Calculated properties

Q: What does DD-PBE0 give for Cl on O's site in amorphous InGaZnO4 (at an O site originally bonded to Zn at 1.91 Å, In at 2.16 Å, In at 2.16 Å, In at 2.29 Å) (remark: a learned potential made the glass; not checked against measurements; one site in one model)?
A: The energy of reaction of ½Cl2 with the oxygen vacancy of charge 0 to give a filled site of charge +1 (Fermi level at the bottom of the conduction band, negative if energetically favourable) is -0.66 eV and the energy of reaction of ½Cl2 with the oxygen vacancy of charge +2 to give a filled site of charge +1 (Fermi level at the bottom of the conduction band, negative if energetically favourable) is -2.38 eV.